DFT results

According to PBEsol ΔSCF on r2SCAN+rVV10 geometries, a surface Cu atom (bonded to 9 Cu, and to C of the adsorbate; 0.2 Å above the adsorbate-free surface's top heavy atom; one of 2 alike) beside the adsorbed product of the step W(CO)6 → W(CO)5* + CO* on clean Cu(111) surface (surface coverage 1.14 nm⁻²) (remark: its lab check passed, but had no case like this; the product may have lower forms) has a BE(Cu 2p3/2) relative to the Fermi edge with single-line experimental calibration of 932.65 eV and a Cu 2p3/2 CLS relative to the substrate component of -0.16 eV.